Ru$_2$LaSi$_2$ [I4/mmm, no. 139] | r²SCAN | bulk modulus: 126 GPa
Hf2NiPt [P21/m], no spin | r²SCAN | density: 14.58 g/cm³ | cohesive energy: 6.62 eV/atom | states at Fermi level: 0.525 per eV per atom